Calculated properties

A pair made of La on the Hf site and W on the Hf site (LaHf–WHf) in monoclinic hafnium(IV) oxide in P21/c (charge -2, spin 3/2, about C1 symmetry, nucleus: W with 6 O at 2.03 to 2.20 Å, part of the defect and with the most spin) was studied in DFT-HSE06 (remark: transition-metal guests' couplings missed their lab check; much of the isotropic part may be the PAW potential's error; the PAW potential made test molecules' isotropic parts too large; the orbital term is left out, and may be large; the isotropic part lacks core polarization; in a test radical the isotropic part was over 25% off the all-electron value), where its isotropic ¹⁸³W hyperfine coupling a equals -171 MHz.